r2SCAN run on cubic ZrNiCu4 intermetallic (space group #216) finished: formation energy per atom = -0.16 eV atom⁻¹
r²SCAN+rVV10 run on trigonal rubidium sodium cerium chloride RbNaCeCl6 (space group #163) finished: formation energy per atom = -2.28 eV atom⁻¹